Calculated properties

When a neutral Ti vacancy (site 2 of 3) in H2Ti6O13 (C2/m) (42-atom cell) is calculated with hybrid DFT (HSE06) (remark: doubtful: the cell isn't fully relaxed), the calculated widest band gap in the vicinity of the Fermi level is 2.088 eV, the calculated electronic gap between occupied and empty levels is 2.088 eV, the net μ_spin per cell is 0.000 Bohr magnetons and the largest local spin magnetic moment μ_spin is 0.773 Bohr magnetons.

We ran SevenNet-l3i5 (machine-learned potential) on the (11-20) surface of MgZr₃Rh₄ (R-3m) (6.8 Å thick film) and found that its surface formation energy is 1.1 J/m^2.

When Li₂ZnSiSe₂Te₂ (C2) is calculated with SOGGA, the formation enthalpy is -0.6 eV atom⁻¹.

When Hf substituting for Eu in EuNiSi2 (Cmcm) (1 in 8) is calculated with DFT (r2SCAN) (remark: not the ground state), the DOS near E_F (about ±0.4 eV) is 1.339 states/eV per atom, the spin polarization P close to the Fermi level is 72.05 %, the net μ_spin per cell is 47.72 Bohr magnetons and the largest local spin magnetic moment μ_spin is 6.700 Bohr magnetons.

When 6H-ZnS (P63mc) is calculated with hybrid DFT (HSE06), the calculated widest band gap in the vicinity of the Fermi level is 3.426 eV and the calculated electronic gap between occupied and empty levels is 3.426 eV. Experimentally, it has a band gap of 3.84 eV (6H).

We ran DFT (r2SCAN) on P substituting for Se (next to 1 Cd, 2 In and 1 Li) in LiCdInSe3 (Cm) (1 in 18) and found that its calculated widest band gap in the vicinity of the Fermi level is 1.512 eV and its calculated electronic gap between occupied and empty levels is 0.000 eV.

We ran PET-MAD-S 1.6 (machine-learned potential) on a neutral v_{Ga} center (site 1 of 2) in In₃Ga₂Al₂As₇ (P1) (28 atoms per supercell, pure elements as reference) and found that its defect formation enthalpy ΔH_f is 3.8 eV.

We ran DFT (LDA) on a slab cut parallel to the (0001) plane of Ir₄Co (~11 Å thick ({111} of the parent cubic lattice), outermost Ir replaced by Pt) and found that its workfunction is 6.0 eV.

When PbSnSe₂ (R-3m) is calculated with mBEEF (remark: doubtful: it includes the strain energy of another functional's geometry), the formation enthalpy is -0.4 eV atom⁻¹.

We ran DFT (r2SCAN) on a Bi_{Se} center (4-fold site) in CuBSe₂ (C2/m) (1 out of 16) and found that its energy of substitution is 2.0 eV.

When the (10-10) surface of La₃CoAl₃Si₂ (P-62m) (12.2 Å thick film) is calculated with hybrid DFT (HSE06) (remark: doubtful: it includes the strain energy of another functional's geometry), the surface formation energy is 1.1 J/m^2.

We ran WC on Ba4Mg2RhCu (P-6m2) and found that its DOS near E_F (about ±0.4 eV) is 0.676 states/eV per atom.